Calculated properties

Ca3NF3 (Pm-3m) was studied in TPSSh, where its calculated Eg^dir equals 3.149 eV.
Within HISS, Zn3In3As2PTe3 (Cm) is found to have a K0 of 59 GPa.
ScInN2 (Pmmn) was studied in r2SCAN meta-GGA, where its unit cell dimension a equals 3.253 Å, its cell parameter along the b axis equals 4.587 Å, its lattice constant c equals 6.435 Å, its density equals 6.495 g/cm3 and its mean nearest-neighbor separation equals 2.252 Å.
Within r2SCAN meta-GGA, GeSiC2 (P-4m2) is found to have a unit cell dimension a of 3.156 Å, a lattice constant c of 4.457 Å, a density of 4.665 g/cm3, a mean nearest-neighbor separation of 1.915 Å, a minimum first-shell coordination distance d_min of Ge of 1.969 Å and a longest Ge bond length in the first coordination shell of 1.969 Å.
Within r2SCAN meta-GGA, ScInGa2N4 (scandium indium gallium nitride) (Cm) (constrained to the ScInAl2N4 lattice) is found to have a mean nearest-neighbor separation of 2.114 Å and a Ga-site bond length averaged over the 6 nearest neighbours of 2.138 Å.
PNO (Cc) (+1.5% biaxial strain in the (001) plane) was studied in HSE12s, where its calculated energy band gap equals 6.91 eV.
IrNiCu2 intermetallic (Pmm2) was studied in r2SCAN meta-GGA, where its volume per atom equals 12.1 Å3/atom.
Within PET-MAD-S 1.6 (machine-learned potential), In2AlP2N (P3m1) (remark: without LO-TO splitting) is found to have an ω_max(Γ) of 541 cm-1.
Within r2SCAN meta-GGA, Rb2InBiI6 (rubidium indium bismuth iodide) (R-3) is found to have a directionally averaged hole effective mass (harmonic mean) of 0.167 m₀.
ScIn2N3 (scandium indium nitride) (P3m1) (+2% biaxial strain parallel to (0001), zero out-of-plane strain) was studied in DD-RSH-CAM, where its calculated Eg^dir equals 1.379 eV.
Within SevenNet-0 (machine-learned potential), ScNb2Al4 intermetallic (I4/mmm) is found to have a C44 of 21.40 GPa, a ν_VRH of 0.390, a longitudinal sound velocity vl (polycrystalline) of 5.764 km/s, an isotropic aggregate VS of 2.452 km/s and a ΘD (elastic) of 314.4 K.
Ti2TaNbN4 (titanium tantalum niobium nitride) (P3m1) was studied in DFT (PBEsol), where its volume per atom equals 12.4 Å3/atom.
Nb2PtNi intermetallic (Cmmm) was studied in r²SCAN+rVV10, where its density of states within about 0.4 eV of the Fermi energy equals 0.671 states/eV per atom.
Within r²SCAN+rVV10, RbFeSe2 (rubidium iron selenide) (C2/c) (+1.6% biaxial strain parallel to (010), zero out-of-plane strain) is found to have a total magnetic moment per atom of 0.00 μB/atom.
LaAg2Au2 intermetallic (Immm) was studied in optB86b-vdW, where its density of states within about 0.4 eV of the Fermi energy equals 0.415 states/eV per atom.
RbK2ReO4 (rubidium potassium rhenium oxide) (I-4) ((001) in-plane biaxial strain of -1.6%) was studied in HSE06 hybrid DFT, where its unit cell dimension a equals 6.176 Å, its lattice constant c equals 8.303 Å, its density equals 4.340 g/cm3, its mean nearest-neighbor separation equals 2.150 Å, its minimum first-shell coordination distance d_min of Re equals 1.806 Å and its longest Re bond length in the first coordination shell equals 1.806 Å.